Calculations on orthorhombic ordered Mg$_{0.25}$Zn$_{0.75}$O in Amm2, #38 with r2SCAN meta-GGA yield an orientationally averaged effective hole mass (harmonic average) of 0.721 m₀.

With RPBE, we obtain for trigonal GaN$_{3}$ScY in P3m1, #156 an orientationally averaged effective hole mass (harmonic average) of 0.615 m₀.

With PBE+D3, we obtain for CaCd2P2 in P-3m1 (at 6 GPa) an orientationally averaged effective hole mass (harmonic average) of 0.203 m₀.

With vdW-DF-C09, we obtain for monoclinic NbO$_{10}$Sb$_{2}$Ta in Pm, #6 (under biaxial strain of +1.2% in the (001) plane) an orientationally averaged effective hole mass (harmonic average) of 2.544 m₀.

Calculations on hexagonal AuCs$_{3}$Te in P6$_{3}$/mmc, #194 with DFT (PBE) yield an orientationally averaged effective hole mass (harmonic average) of 2.775 m₀.

Calculations on Ta2O5 in Pmmn (-1.5% biaxial strain in the (100) plane) with PW91 yield an orientationally averaged effective hole mass (harmonic average) of 1.971 m₀.

Calculations on akimotoite (MgO$_{3}$Si) (under biaxial strain of -2% in the (0001) plane) with mBJ (remark: doubtful) yield an orientationally averaged effective hole mass (harmonic average) of 3.810 m₀.

With DFT (PBEsol), we obtain for ordered InGa0.5Al0.5O3 in P-6m2 ((0001) plane strained biaxially by -2.25%) (remark: doubtful) an orientationally averaged effective hole mass (harmonic average) of 2.134 m₀.

Calculations on orthorhombic Ba$_{2}$O$_{6}$TiZr in Pmm2, #25 (+2.25% [001]/[100] shear strain) with DFT (PBE) (remark: doubtful: the cells may differ in a second way, such as a distortion that only some of them made, so their differences needn't come from the stated change) yield an orientationally averaged effective hole mass (harmonic average) of 1.311 m₀, an elastic strain energy of -4.320 meV/atom and a shear stress τ of 1.350 GPa.

Calculations on matlockite (ClFPb) with DFT (PBEsol) (remark: doubtful) yield an orientationally averaged effective hole mass (harmonic average) of 1.716 m₀.

Calculations on monoclinic AlInO$_{3}$ in C2/m, #12 (at 4 GPa) with DFT (PBE) (remark: doubtful) yield an orientationally averaged effective hole mass (harmonic average) of 3.617 m₀.

With RPBE, we obtain for rhombohedral AlLuO$_{6}$Sc$_{2}$ in R3, #146 an orientationally averaged effective hole mass (harmonic average) of 1.968 m₀.